| formula | space group | case | theory | remark | result |
|---|---|---|---|---|---|
| loss of one Cl atom from adsorbed AlHCl to the Ru(0001) surface, leaving AlH* and Cl* | - | - | harmonic transition-state theory on r²SCAN+rVV10//rev-vdW-DF2 | the same calculation in rev-vdW-DF2 missed its lab check on barriers | log10 of the rate constant of the forward reaction in s⁻¹ at 200 °C 5.0; log10 of the rate constant of the forward reaction in s⁻¹ at 300 °C 6.2; log10 of the rate constant of the forward reaction in s⁻¹ at 400 °C 7.1; common logarithm of the rate constant of the back reaction in s⁻¹ per site, at 300 °C and unit coverages 8.9 |
| low-density non-crystalline InGaZnO4 (mass density 5.53 g/cm³) | - | O atom (bonded to 1 In, 1 Ga and 2 Zn; 3.02 Å from the defect) at an O vacancy (charge 0; the missing O was bonded to 1 Ga and 3 Zn; nearest metals Zn at 1.7 Å, Ga at 1.8 Å, Zn at 2.2 Å, Zn at 3.3 Å and Zn at 3.5 Å) | LAK on r²SCAN geometries | such values missed their lab check; a learned potential made the glass | ¹⁷O quadrupole coupling C_Q (eQV_zz/h) -1.31 MHz |
| gas-phase dissociative ionization e⁻ + SiH2(NEt2) → SiH2⁺ + NEt2 + 2 e⁻ | - | - | CCSD(T)//ωB97X-D3(BJ) | not checked against measurements | 0 K thermochemical limit for the reaction 12.04 eV |
| Si(100) 2×1 with both atoms of every dimer bearing one Cl, and F in place of 3.4 Cl per nm² | - | reaction Cl(surface) + HF(g) → F(surface) + HCl(g), 1.18 nm² cell | HSE06//r²SCAN+rVV10 | r2SCAN+rVV10 missed its lab check on metals | mean differential reaction energy over the range from zero to this coverage -0.20 eV; interval-averaged reaction energy (coverage from 1.7/nm² to the current coverage) -0.20 eV |
| first transition state in the aqueous cleavage of the Y-O bond of Y(OH)F(H2O)-OY(OH)2(H2O) (a cluster model of Y2O3) by H2O2 (keeping its O-O bond) | - | 3 further explicit waters, etchant at 1 mol/L, a path on which the metal first binds the new group; at this point: Y-O forms and H transfer | B3LYP-D4/C-PCM | - | d(Y–O) for the bond to the leaving group 2.257 Å; magnitude of the imaginary frequency ν‡ 83 cm^-1; forming Y–O bond distance 3.088 Å; angle between the forming bond and the leaving-group bond 94 degrees |
| EtCp adsorbed on Ir(111) | - | - | rev-vdW-DF2 | this method missed its lab check | ΔEf [CH4(g)/H2(g) reference] 4.65 eV |
| gas-phase reaction CoF2 + SiH4 → CoHF + SiH3F | - | - | ωB97M-V//PBE0-D3(BJ) | not checked against measurements | ΔH(298 K) of reaction -12.2 kJ/mol; G(products) − G(reactants) at 298 K and 1 bar -17 kJ/mol; G(products) − G(reactants) at 500 K and 1 bar -20 kJ/mol; G(products) − G(reactants) at 700 K and 1 bar -24 kJ/mol |
| F-43m phase of SiGe with Tl-for-Si substitution at 6.25% of the Si positions (doping level 1.5×10²¹ cm⁻³) | - | ordered-alloy model without spin-orbit coupling, periodic arrangement of neutral dopant atoms, undoped bulk r2SCAN cell dimensions | r²SCAN | the same calculation in HSE06 missed its lab check | calculated ΔEg (undoped host, same hole density, jellium background) 0.032 eV; hole optical mass in the jellium-doped pure host at equal carrier density 0.349 mₑ; unscreened intraband plasma energy ħω_p of the undoped host cell charged with an equal number of holes in jellium 2.41 eV |
| MgCl2(10-14) | - | top Mg atom (originally bonded to 5 Cl) carrying 1 acac (the surface has 1 Cl fewer), 1.56 nm² cell | r²SCAN+rVV10 | - | Bader partial charge on the magnesium atom 1.75 e; total ligand charge by Bader partitioning -0.89 e; outward displacement of the Mg atom 0.08 Å; minimum bond length of the Mg atom to the surface 2.41 Å; number of bonds still linking the Mg atom to the surface 4 |
| gas-phase dissociative ionization e⁻ + SiMeI2 → SiI2 + CH3⁺ + 2 e⁻ | - | - | PBE0-D3(BJ)//ωB97X-D3(BJ) | not checked against measurements | 0 K thermochemical limit for the reaction 12.23 eV |
| polar orthorhombic (Pca21) HfO2 with Er on 6.25% of the cation sites and compensating vacancies on 1.56% of the O sites | - | (001) film at 0% biaxial strain, one quasi-random Hf30Er2O63 cell, single domain, axis 1 the long one and 3 along the polarization as counted from fluorite | LDA | not checked against measurements | elastic stiffness C44 90 GPa; elastic stiffness C55 90 GPa; elastic stiffness C66 128 GPa |
| germanium-doped P6₃mc ZnO with 2.08% substitution on the zinc sublattice (8.8×10²⁰ dopant atoms/cm³) | - | periodic array of neutral dopants, at the undoped r2SCAN lattice, no spin-orbit coupling | HSE06 on r²SCAN geometries | this method missed its lab check | Moss–Burstein shift from rigid-band filling of the pure host to the same electron concentration 1.632 eV; optical effective mass m*_opt from rigidly filling the undoped host's conduction band with as many electrons 0.494 mₑ; unscreened plasma frequency ħω_p (rigid-band model of the undoped host, same electron density) 2.22 eV |
| Sc(Me-amd)3 adsorbed on Al/Sc-terminated Al3Sc(111) | - | Me-amd: N,N'-dimethylacetamidinate | optB88-vdW//rev-vdW-DF2 | the same calculation in rev-vdW-DF2 missed its lab check | adsorption energy ΔE_ads (exothermic negative) -2.80 eV; ΔEf [Sc(s), CH4(g), NH3(g), H2(g) reference] 6.69 eV |
| the gas-phase dissociation Cu(acac)(N2)⁻ → Cu(N2) + acac⁻ | - | acac: acetylacetonato | ωB97M-V//ωB97X-D3(BJ) | not checked against measurements; the ion is at best metastable; a ligand is only loosely held, with no true bond | D(0 K) 1.13 eV |
| molybdenite (MoS2) | P63/mmc | phosphorus replacing molybdenum | HSE06 | this charge state isn't settled | r_min(P–S), charge state q = 0 2.18 Å; Δr(P) from the lattice site, q = 0 0.64 Å; r_min(P–S), charge state q = -1 2.20 Å; Δr(P) from the lattice site, q = -1 0.61 Å; r_min(P–S), charge state q = -3 2.26 Å; Δr(P) from the lattice site, q = -3 0.55 Å |
| a-InGaO (In:Ga = 3:1) | - | Ga atom (bonded to 4 O at 1.84 to 1.93 Å), defect-free, quenched sample 4 | r²SCAN | such values missed their lab check; a learned potential made the glass; the sign means little, as η is near 1 | NQCC C_Q for Ga-71 -13.4 MHz; electric field gradient asymmetry parameter 0.98 |
| NF3 adsorbed on bare Si0.5Ge0.5(100), with buckled dimers (p(2×2)) | - | coverage 0.82 per nm², intact | RPBE-D3//r²SCAN+rVV10 | the same calculation in r2SCAN+rVV10 missed its lab check; one random arrangement of the alloy; at best metastable, as a reacted form is lower in r2SCAN+rVV10 | adsorbate binding energy Eb (more negative = stronger binding) 0.02 eV |
| gas-phase reaction SbCl3(NH3) → SbCl3 + NH3 | - | - | r²SCAN-D4//PBE0-D3(BJ) | not checked against measurements | bond dissociation enthalpy (BDE) at 298 K 42.0 kJ/mol |
| surface reaction CpH(ads) → Cp(ads) + H(ads) on NiAl(110) with Al/Ni termination | - | - | RPBE//rev-vdW-DF2 | not checked against measurements | reaction energy with each species adsorbed separately -0.10 eV |
| monoclinic Ga2O3 | - | zinc interstitial | r²SCAN | - | r_min(Zn–O), charge state q = +2 1.83 Å |
| clean W(110) surface after uptake of 3.5 O atoms/nm² | - | 0.85 nm² cell | r²SCAN+rVV10 | - | mean Bader charge of added O bonded to 3 W -1.18 e; mean O-W bond length for added O bonded to 3 W 2.061 Å |
| gaseous WO | - | name: tungsten monoxide | ωB97X-D3(BJ) | a ground state's spin is unsure | vibrational zero-point energy 0.070 eV; harmonic vibrational wavenumber 1132 cm^-1 |
| reaction Mo(PhEt)2* + O* → Mo(cyclo[C(CHCH3)CHCHCHCHCH])(PhEt)* + OH* on Mo(321) | - | PhEt: ethylbenzene | harmonic transition-state theory on optB88-vdW//rev-vdW-DF2 | the same calculation in rev-vdW-DF2 missed its lab check on barriers; the barrier may be too low, as DFT didn't follow the whole path | 200 °C forward rate constant per site at unit coverages, log10(k/s⁻¹) -0.9; 300 °C forward rate constant per site at unit coverages, log10(k/s⁻¹) 1.4; 400 °C forward rate constant per site at unit coverages, log10(k/s⁻¹) 3.1 |
| Si substituting for Ti in an orthorhombic Hf0.5Zr0.5O2 capacitor with TiN(111) electrodes and 5.6 additional O atoms per nm² | - | in the electrode's outer plane at interface 1, at a site bonded to 3 N + 3 O, 6.3×10¹³ per cm² | r²SCAN | one site in one model; the oxide holds a little charge at the Fermi level; only its sign was checked against measurements | change in the barrier to electrons at the gate electrode (positive when the effective work function goes up) -0.04 eV |
| amorphous phase of In-Ga-Zn-O with 2:1:3 cation stoichiometry | - | O atom (bonded to 2 In and 1 Zn; 2.67 Å from the defect) at interstitial H (charge -1; as a hydroxyl; nearest metals In at 2.5 Å, Zn at 2.7 Å, In at 2.8 Å, In at 2.8 Å and In at 3.1 Å) | r²SCAN | not checked against measurements; a learned potential made the glass; it may ionize in a larger cell; metals trap two of the electrons, and in HSE06 such forms are almost never as stable as charge +1; includes a lasting rearrangement of the glass; without the cell's charged background, about 0.2 eV higher per unit of positive charge; with the core hole its sign may differ | initial-state O 1s binding energy relative to the average for oxygen in the defect-free film -0.46 eV; O 1s binding energy shift without final-state effects, relative to the same atom in the absence of the defect -0.30 eV |
| amorphous phase of In-Ga-Zn-O with 10:1:1 cation stoichiometry | - | In atom (bonded to 5 O; 3.65 Å from the defect) at an O vacancy holding one H (charge +1; as H on metal; the missing O was bonded to 3 In; nearest metals In at 2.0 Å, In at 2.3 Å, In at 2.4 Å, In at 3.1 Å and In at 3.6 Å) | HSE06 on r²SCAN geometries | such values missed their lab check, which had only other elements; a learned potential made the glass | indium-115 quadrupolar coupling C_Q -137 MHz |
| CH3CCH* → CH3CC* + H* on Al/Ir-terminated IrAl(110) | - | - | harmonic transition-state theory on optB88-vdW//rev-vdW-DF2 | the same calculation in rev-vdW-DF2 missed its lab check on barriers | log10 of the rate constant of the forward reaction in s⁻¹ at 200 °C -1.1; log10 of the rate constant of the forward reaction in s⁻¹ at 300 °C 1.6; log10 of the rate constant of the forward reaction in s⁻¹ at 400 °C 3.6; common logarithm of the rate constant of the back reaction in s⁻¹ per site, at 300 °C and unit coverages 4.5; log10 of the reaction probability per gas-surface collision at 300 °C 0.0 |
| amorphous HfO2 with 6.7 OH per nm² | - | Cl atom (bonded to Si; accepting an H bond from O; one of 3 alike) of intact adsorbed SiCl4, coverage 0.84 per nm² | PBEsol ΔSCF on r²SCAN+rVV10 geometries | not checked against measurements; one small patch, and a learned potential made the glass; at best metastable, as a reacted form is lower | Cl 2p3/2 binding energy shift relative to Cl bonded to Si in gas-phase SiCl4 -3.75 eV |
| Ge | - | antimony–vacancy pair, net spin 2 μB at charge -1 and 1 μB at charge -2 | HISS | the spin is unsure | mass-weighted lattice relaxation ΔQ between the -1 and -2 charge states 2.71 amu^½ Å; maximum ionic displacement between the -1 and -2 charge states 0.13 Å |
| Al7ScN8 | Cm | lanthanum replacing aluminum, an ordered alloy, on the 2a site with 4 N neighbours at a mean 1.91 Å | HSE06 | less sure for a partly filled d or f shell; the host's gap may be too narrow | transition level ε(1+/0) measured from the VBM 0.55 eV; transition level ε(1+/0) measured down from the CBM 4.83 eV |
| an O vacancy holding one H in amorphous In-Si oxide (In:Si = 14:1) | - | charge +1, with H bonded to In at 2.05 Å, In at 2.12 Å, and 2.68 Å from the nearest O | r²SCAN | a learned potential made the glass; this method's wavenumbers just missed their lab check | highest harmonic wavenumber of H 916 cm^-1; Bader charge on H -0.49 e |
| α-Al2O3 | R-3c | aluminum vacancy paired with silicon replacing aluminum, charge +1, spin 3/2, about C3 symmetry, nucleus: O with 3 Al at 1.87 to 1.94 Å, with the most spin, mean of 3 alike | r²SCAN on HSE06 geometries | the ground state is unsure | ¹⁷O quadrupole coupling constant -11.8 MHz; N↑ − N↓ in the atom's Voronoi cell 0.722 electrons |